| Crystal | Case | Theory | Remark | Rh 3d5/2 binding energy (referenced to the Fermi level, calibrated to one measured line) [eV] | Rh 3d5/2 core-level shift with respect to the substrate line [eV] | Initial-state contribution to the Rh 3d5/2 core-level shift relative to the substrate peak [eV] | Rh 3d5/2 final-state shift vs. the substrate line [eV] |
|---|---|---|---|---|---|---|---|
| bare Rh(111) surface | surface Rh atom (bonded to 9 Rh, and to Cl of the adsorbate; 0.1 Å above the adsorbate-free surface's top heavy atom; one of 4 alike) beside intact adsorbed Si2Cl6, surface concentration Γ = 1.01 nm⁻² | r²SCAN ΔSCF on r²SCAN+rVV10 geometries | its lab check passed, but had no case like this; at best metastable, as a reacted form is lower | 306.90 | -0.32 | -0.39 | 0.07 |